Sr2PdPtAu2Al4 [Amm2] / PET-OMat-S (machine-learned potential) / mean atomic volume: 21.2 Å³ per atom
Ni-Cu-Au compound Ni<sub>5</sub>Cu<sub>2</sub>Au<sub>2</sub> [Immm] / PBEsol / mean atomic volume: 12.1 Å³ per atom